Simulation summary

| compound | space group | system | functional | remark | result |
|---|---|---|---|---|---|
| Si | - | Al_Si–Pt_Si | HSE06 | shallow levels aren't counted | highest stable q 1 e; most negative stable charge state -1 e |
| ZnO | - | V_Zn–H_i | HSE06 | shallow levels aren't counted | highest stable q 1 e; most negative stable charge state -1 e |
| GaAs | - | N_As–Li_i | HSE06 | shallow levels aren't counted | highest stable q 1 e |
| cubic BN | F-43m, #216 | C_B–V_B | HSE06 | shallow levels aren't counted | highest stable q 1 e; most negative stable charge state -2 e |